crystal	symmetry	system	method	remark	result
Pb6SeS5	C2/m	-	GLLB-SC	doubtful	hole effective mass (harmonic mean over directions) 0.180 mₑ
InSe	-	nanosheet, in-plane uniaxial ε = +2.4%, ⊥ shortest lattice translation, other dimensions kept constant	PBEsol	doubtful	hole effective mass (harmonic mean over directions) 3.124 mₑ
PbVO3	P4mm	+2.25% biaxial strain in the (001) plane, other dimensions held	PBEsol	doubtful	hole effective mass (harmonic mean over directions) 4.442 mₑ
defect chalcopyrite ZnGa₂Se₄	-	(001) in-plane biaxial strain of +2%	PBEsol	-	hole effective mass (harmonic mean over directions) 0.291 mₑ; ΔE vs. the undeformed cell 3.067 meV atom⁻¹; mean biaxial stress (tension positive) 1.098 GPa